Computed values

## C at the fcc Rh Σ9 (221)[1-10] symmetric tilt GB, areal solute density 1/0.87 nm⁻²
RPBE results
remark: the same calculation in r2SCAN missed its lab check
E_seg,min (from a bulk Rh interstitial site, negative if bound): -0.50 eV

## C at the Rh(111)/TaN(0001) coincidence interface with Ta-terminated WC-type TaN, area per solute 1.00 nm², supercell with 16:13 surface cells, rotation angle 13.9°, in-plane strains in TaN of 1.5% and 1.5%
r2SCAN meta-GGA results
remark: not checked against measurements; an idealized interface, with no sites tried inside the TaN
E_seg,min (from a bulk Rh interstitial site, negative if bound): -0.78 eV

## H at the Rh/TiN coincidence phase boundary with (111) planes facing each other and Ti-terminated TiN, most stable interstitial site, one solute atom per 1.00 nm², matched at 16:13 surface cells, rotated by 13.9°, TiN strained by -0.4% and -0.4%
r2SCAN meta-GGA results
remark: not checked against measurements; an idealized interface, with no sites tried inside the TiN
E_seg vs. interstitial solute in bulk Rh (E_seg < 0: segregation favored): -0.32 eV

## H at the coincidence interface of Rh(111) with O-terminated α-quartz SiO2(0001), one solute atom per 0.81 nm², matched at 13:4 surface cells, rotated by 13.9°, SiO2 strained by -1.5% and -1.5%
r2SCAN meta-GGA results
remark: not checked against measurements; an idealized interface, with no sites tried inside the SiO2
E_seg,min (from a bulk Rh interstitial site, negative if bound): -1.25 eV

## O at the coincidence heterointerface of Rh(111) on Si-terminated 3C-SiC(111), most stable interstitial site, one solute atom per 0.75 nm², matched at 4:3 surface cells, rotated by 30°, SiC strained by 0.7% and 0.7%
r2SCAN meta-GGA results
remark: not checked against measurements; an idealized interface, with no sites tried inside the SiC
E_seg vs. interstitial solute in bulk Rh (E_seg < 0: segregation favored): -1.87 eV

## H at the coincidence interface of Rh(111) with two sheets of graphene, solute density one per 0.81 nm², 13:16 coincidence cell, 13.9° rotation, graphene strained by -1.6% and -1.6%
rev-vdW-DF2 results
remark: not checked against measurements; an idealized interface, with no sites tried inside the graphene
E_seg,min (from a bulk Rh interstitial site, negative if bound): -0.75 eV

## boron at the coherent heterophase boundary joining the (111) plane of rhodium to the (0001) plane of ruthenium, Γ = 1/0.75 atoms/nm², 1:1 interface supercell, twisted by 0°, Ru lattice strained -0.6% and -0.6%
r2SCAN meta-GGA results
remark: not checked against measurements; an idealized interface, with no sites tried inside the Ru
E_seg,min (from a bulk Rh interstitial site, negative if bound): -0.07 eV

## N at the coincidence interface of Rh(111) with N-terminated wurtzite AlN(000-1), most stable interstitial site, one solute atom per 0.75 nm², matched at 4:3 surface cells, rotated by 30°, AlN strained by -0.1% and -0.1%
r2SCAN meta-GGA results
remark: not checked against measurements; an idealized interface, with no sites tried inside the AlN
E_seg vs. interstitial solute in bulk Rh (E_seg < 0: segregation favored): -0.39 eV

## C at the coincidence interface of Rh(111) with β-Si3N4(0001), one solute atom per 1.56 nm², matched at 25:3 surface cells, rotated by 30°, Si3N4 strained by 2% and 2%
r2SCAN meta-GGA results
remark: not checked against measurements; an idealized interface, with no sites tried inside the Si3N4
E_seg,min (from a bulk Rh interstitial site, negative if bound): -0.89 eV

## N at the Rh(111)/bcc Ta(110) coincidence interface, Γ = 1/0.75 atoms/nm², 6:5 interface supercell, twisted by 19.5°, Ta lattice strained -0.4% and -2.4%
DFT (PBEsol) results
remark: not checked against measurements; an idealized interface, with no sites tried inside the Ta
E_seg,min (from a bulk Rh interstitial site, negative if bound): -3.35 eV

## O solute atom at a CSL interface of Rh(111) and Ti(0001), Γ = 1/1.00 atoms/nm², 16:13 interface supercell, twisted by 13.9°, Ti lattice strained 1.6% and 1.6%
DFT (PBEsol) results
remark: not checked against measurements; an idealized interface, with no sites tried inside the Ti; a lower structure may exist
E_seg,min (from a bulk Rh interstitial site, negative if bound): -5.83 eV